DFT-r2SCAN predicts that Mn$_2$CsF$_5$ (I422) has a maximum atomic magnetic moment μ$_{max}$ of 4.08 μB, a spontaneous magnetization of 0.00 T and an energy of the lowest non-ferromagnetic order relative to the ferromagnetic state of -52 meV per magnetic atom.
r2SCAN+rVV10 gives LaBi2I4Br (P21/m) a magnetization M of 0.0 μB/atom.
DFT-r2SCAN gives Pd$_4$NiSrAs$_3$ (Cmcm) a magnetization M of 0.0 μB/atom.
DFT-r2SCAN gives Pd2CdZn (I4/mmm) (no spin) an enthalpy of formation of -0.5 eV/atom.
r2SCAN+U+rVV10 gives KMnI3 (Pnma) a maximum atomic magnetic moment μ$_{max}$ of 4.61 μB, a spontaneous magnetization of 0.00 T and an energy of the lowest non-ferromagnetic order relative to the ferromagnetic state of -19 meV per magnetic atom.
DFT-r2SCAN gives ordered Cs$_{0.25}$Na$_{0.25}$Li$_{0.5}$N$_3$ (C2/m) a mass density of 2.39 g/cm³, an energy relative to the most stable decomposition products of 101 meV atom⁻¹ and an E$_{coh}$ per atom of 3.98 eV/atom.
DFT-r2SCAN gives InLuS$_2$ (R$\bar{3}$m) an enthalpy of formation of -1.6 eV/atom.
DFT-r2SCAN predicts that LiGaI3 (P21/m) has an enthalpy of formation of -0.9 eV/atom.